Computed values

When trigonal MoSSe3Ta (No. 156) (+1% biaxial strain in the (0001) plane) is calculated with DFT-LDA (remark: doubtful), the electronic density of states near the Fermi level (within about 0.4 eV) is 0.366 states/eV per atom.
We ran r2SCAN+D4 on tetragonal AsPTh2 (No. 123) and found that its electronic density of states near the Fermi level (within about 0.4 eV) is 0.672 states/eV per atom and its enthalpy of mixing ΔH_mix from the Pm-3m end members ThP and ThAs is 11.35 meV per atom.
When trigonal CNNb2 (No. 164) (+2% biaxial strain in the (0001) plane) is calculated with DFT-LDA, the electronic density of states near the Fermi level (within about 0.4 eV) is 0.426 states/eV per atom.
When tetragonal BaBrNNa2 (No. 123) is calculated with RPBE, the electronic density of states near the Fermi level (within about 0.4 eV) is 0.209 states/eV per atom.